According to LC-ωPBE-D3(BJ)/SMD//B3LYP-D4 with no outer waters, the formation of [B(HO2)(OH)2] and H2O from [B(OH)3] and H2O2 in aqueous solution (ligand, in any protonation state: peroxide) (remark: not checked against measurements, and ωB97M-V/SMD's mean absolute error on binding constants is 8.1 log units) has a log K value for the reaction at 25 °C of -2.7.

At the r2SCAN with HSE06 band edges level, Si_i in Al7InN8 in Cm, #8 (chemically ordered alloy) (remark: a lower state may be missing; the guest may have taken a host atom's site) shows a max. stable charge state q of 4 e.

According to hybrid DFT (HSE06), Na_C in 4H-silicon carbide (substitution at the 2b Wyckoff site, 4-fold coordinated by silicon, mean distance 1.88 Å, chemical potentials set to those of the pure elements) (remark: not checked against measurements) has a midgap formation energy of 9.27 eV, a favoured charge state with the Fermi energy at the middle of the band gap of 2 e, a formation energy in the +3 charge state with the Fermi level at the valence band maximum of 4.99 eV, a formation energy in the +2 charge state with the Fermi level at the valence band maximum of 6.13 eV, a formation energy in the +1 charge state with the Fermi level at the valence band maximum of 7.71 eV and a formation energy in the 0 charge state with the Fermi level at the valence band maximum of 9.98 eV.

According to DFT (r2SCAN), a Ga atom (bonded to 4 O; 3.85 Å from the defect) at an O vacancy holding two H (charge 0; as two H on metals; the missing O was bonded to 2 In, 1 Ga and 1 Zn; nearest metals In at 2.1 Å, In at 2.1 Å, Ga at 2.3 Å, Zn at 2.8 Å and Ga at 3.3 Å) in amorphous 3:1:2 indium-gallium-zinc oxide (remark: such values missed their lab check; a learned potential made the glass; includes a lasting rearrangement of the glass) has a C_Q (e²qQ/h) of ⁷¹Ga of -12.7 MHz and an EFG asymmetry parameter η of 0.51.